Calculated properties

r2SCAN+rVV10 run on rhombohedral Ca₄Te₃ (R3̄m) finished: λ_dip (reflectance) = 480 nm, dip reflectivity R_dip = 15 %